Calculated properties

- an O vacancy with added H near the interface of amorphous Al2O3 on amorphous SiO2, 2.6 Å into the amorphous Al2O3 from interface 1: r2SCAN (remark: one site in one model; shallow levels aren't counted; the passivant doesn't stay bonded at the defect; includes a wider rearrangement of the stack; its depth differs with its charge) lowest-formation-energy charge state with the Fermi level at the valence band edge of amorphous Al₂O₃ 3 e, thermodynamically stable charge state for E_F at the a-Al₂O₃ CBM -1 e